{"formula": "ZrSnSe2Te2", "sg": "P-6m2, no. 187", "case": "at 3 GPa", "xc": "PBEsol", "mean density of states in a window of roughly ±0.2 eV centred on EF [states/eV per atom]": 0.444}
{"formula": "W2Nb3", "sg": "Fmmm, no. 69", "case": "+2% biaxial strain in the (001) plane", "xc": "PBEsol", "mean density of states in a window of roughly ±0.2 eV centred on EF [states/eV per atom]": 0.769, "E_strained − E_unstrained [meV atom⁻¹]": 11.45, "⟨σ∥⟩ (tension positive) [GPa]": 5.558}